Task: estimate the DFT (PBE) result for tetragonal Y₂Co₂Hg (P4/mbm, tetragonal).
Answer: maximum spin magnetic moment on a single atom 0.860 Bohr magnetons

Task: estimate the PBE+U result for rhombohedral Rb₂Ni₃SnF₁₂ (R3̄m, rhombohedral).
Answer: maximum spin magnetic moment on a single atom 1.840 Bohr magnetons

Q: What does PBE+U give for LiFeSbO4 (Imma)?
A: The maximum spin magnetic moment on a single atom is 3.750 Bohr magnetons.

Q: What does DFT (PBEsol) give for monoclinic Hf₂TiVO₈ (P2, monoclinic) (-2.4% uniaxial strain parallel to [010])?
A: The maximum spin magnetic moment on a single atom is 0.932 Bohr magnetons, the strain energy is 3.192 meV atom⁻¹ and the axial stress under uniaxial loading (tensile positive) is -3.296 GPa.

Task: estimate the DFT (PBE) result for orthorhombic Cr₂RuBC (Pnnm, orthorhombic).
Answer: maximum spin magnetic moment on a single atom 0.000 Bohr magnetons

Task: estimate the HSE03 result for monoclinic Ag₂CoSnO₄ (C2/m, monoclinic) (AFM, alternating (110) planes).
Answer: maximum spin magnetic moment on a single atom 2.623 Bohr magnetons

Task: estimate the r2SCAN meta-GGA result for CaV2P4O14 (P-1).
Answer: maximum spin magnetic moment on a single atom 1.880 Bohr magnetons

Q: What does r2SCAN meta-GGA give for rhombohedral LaBi₂FeO₆ (R3, rhombohedral) (P = 5 GPa)?
A: The maximum spin magnetic moment on a single atom is 4.075 Bohr magnetons.